First-principles data

DFT-r2SCAN run on Rb3ScSi2O7 in #194 finished: n(Rb 4p) per atom summed over filled states = 5.9, mean energy of the filled rubidium 4p states measured from the valence band edge = -9.07 eV, n(Sc 3d) per atom summed over filled states = 1.2, mean energy of the filled scandium 3d states measured from the valence band edge = -2.82 eV, n(Si 3p) per atom summed over filled states = 0.9, mean energy of the filled silicon 3p states measured from the valence band edge = -4.01 eV
DFT-r2SCAN run on intermetallic Ti6VRh5 in #71 finished: n(Ti 3d) per atom summed over filled states = 2.8, occupied Ti 3d band center relative to the Fermi level = -2.54 eV, n(V 3d) per atom summed over filled states = 4.2, occupied V 3d band center relative to the Fermi level = -1.19 eV, n(Rh 4d) per atom summed over filled states = 8.3, occupied Rh 4d band center relative to the Fermi level = -3.69 eV